First-principles data

IrBaP in P2₁3, neutral Ir vacancy, supercell of 48 atoms
functional: r2SCAN
density of states within about 0.4 eV of the Fermi level: 0.310 states/eV per atom

Ga₁₂FeMn in Amm2, Si substitutional on Ga (next to 1 Fe and 10 Ga), 1 out of 24
functional: PBEsol
remark: doubtful: the cells may differ in a second way, such as a distortion that only some of them made, so their differences needn't come from the stated change
density of states within about 0.4 eV of the Fermi level: 0.373 states/eV per atom

ZnCu₄Ca₂Ge₃ in P-4m2
functional: r2SCAN
density of states within about 0.4 eV of the Fermi level: 0.381 states/eV per atom

WNbS₃Se in P2₁/m
functional: rVV10
density of states within about 0.4 eV of the Fermi level: 0.490 states/eV per atom
shear modulus (Hill average): 28.78 GPa
Young's modulus (Hill average): 73.13 GPa
Poisson's ratio (Hill average): 0.270

In₅Ti₂ in P4/mbm, Mn substitutional on Ti, 1 out of 8
functional: PBEsol
density of states within about 0.4 eV of the Fermi level: 0.673 states/eV per atom
spin polarisation near the Fermi level: 2.65 %
net spin moment of the cell: 2.08 μB
largest spin moment on one atom: 3.416 μB

Zn₂IrSr in R3m, La substitutional on Sr, 1 out of 8
functional: r2SCAN
remark: doubtful
density of states within about 0.4 eV of the Fermi level: 0.441 states/eV per atom

Sn₂Pt₄LaCa in P-6m2, neutral interstitial Ca, supercell of 32 atoms
functional: r2SCAN+SOC
density of states within about 0.4 eV of the Fermi level: 0.418 states/eV per atom

AlAu in P-31m
functional: PBEsol
density of states within about 0.4 eV of the Fermi level: 0.209 states/eV per atom